DFT results

According to HSE06+D3, Al$_2$Si$_4$Se$_{11}$ in P$\bar{1}$ (remark: doubtful: the result may have an error that comes from the set-up or the analysis) has a Se-site bond distance averaged over the first neighbor shell of 2.391 angstrom.